With r²SCAN, we obtain for HfNbAs2Te2 (No. 44) a N(E_F) with SOC of 0.38 per eV per atom.

With r²SCAN, we obtain for ordered K1.5Na0.5PuO3 (No. 15) a valence band effective density of states N_v at 300 K of 3.5e+20 cm⁻³, a splitting between the top valence band and the next same-spin band of 0.00 eV and a depth of the opposite-spin valence-band top below the VBM of 2.21 eV.